| Formula | Case | Method | Frequency of the lowest Γ-point optical mode (negative values denote imaginary frequencies) [cm-1] |
|---|---|---|---|
| cadmium dichloride | two-dimensional (2D) nanosheet, under an in-plane biaxial strain of +0.8% | LDA | 132.0 |
| hcp yttrium | (0001) plane strained biaxially by +2.4% | PET-OMat-S (machine-learned potential) | 85.22 |